Computed values

TaW2Si6(100) (No. 12), 7.9 Å thick by r2SCAN => mean density of states in a window of roughly ±0.2 eV centred on E_F 0.519 states/eV per atom
PbSnSSe (No. 156), phosphorus-on-selenium substitution (PSe), 1 out of 9 by LDA (remark: doubtful: it includes the strain energy of another functional's geometry) => ΔE_sub 1.07 eV
Al2Cu (C2/m) by PET-MAD-S 1.6 (machine-learned potential) => formation energy per atom -0.10 eV per atom; vs expt.: Al2Cu (I4/mcm): formation enthalpy = -9.75 kcal/mol (298 K)
NaCl-type YAs(001), 5.8 Å thick by r2SCAN => ionization energy 4.04 eV
lonsdaleite Ge(10-10), slab thickness 13.9 Å, H-passivated by PBEsol => slab thickness between the outermost non-H nuclei 11.45 Å, minimum interatomic distance excluding H atoms 2.444 Å
SnSi5C6 (Cm) by r2SCAN => formation energy per atom -0.10 eV per atom
LiAgF2 (I-42d), Cd substituting for Li, 1 in 8 by MACE-MPA-0 (machine-learned potential) => ΔE_sub 2.44 eV
ordered AgBr0.25I0.75 (No. 156), tellurium-on-iodine substitution (TeI) (site 1 of 3), 1 out of 12 by WC (remark: doubtful: the moment doesn't fit the electron count, so bands are partly filled on this k-mesh) => cell spin magnetic moment 0.547 μB, maximum local spin moment 0.177 μB
ScSn2SbTe5 (No. 156) by rVV10 => volumetric mass density 5.830 g cm⁻³, average nearest-neighbor distance 3.051 Å, unit-cell parameter a 4.393 Å, length of lattice vector c 17.76 Å, average nearest-neighbor distance around Sn (CN = 6) 3.213 Å
Zr2NbCN2(010) (No. 44), 6.8 Å thick by r2SCAN => specific surface energy 1.52 J/m2
Lu2Zn17 (No. 166), aluminum-on-zinc substitution (AlZn) (10-fold site), 1 out of 34 by PBEsol => mean density of states in a window of roughly ±0.4 eV centred on E_F 0.215 states/eV per atom
Fe3Ge, film with its surfaces parallel to the (111) planes, roughly 8 Å in thickness, outermost Fe sites occupied by Os by PBE => net magnetic moment μ 0.87 μB/atom
rutile SnO2(100), 4.8 Å thick by PBEsol => ionization energy 8.05 eV; vs expt.: SnO2 (P42/mnm): ionisation energy = 8.6 eV
TaVN2(11-20) (No. 187), 8.5 Å thick by r2SCAN => net magnetic moment μ 0.17 μB/atom
thortveitite-type Cd2V2O7 by PBEsol (remark: doubtful: it includes the strain energy of another functional's geometry) => formation energy per atom -1.99 eV per atom
ordered W0.25Mo0.75S2 (No. 6), two-dimensional crystal, 2-layer-thick film by LDA (remark: doubtful) => ionization energy 5.53 eV